Simulation summary

According to r²SCAN, the (102) VFe4Co surface (space group P4/mmm, No. 123) has a γ_surf of 2.75 J m⁻².
According to r²SCAN, BaSrAlTaO6 (space group F-43m, No. 216) has a formation energy per atom of -3.33 eV atom⁻¹.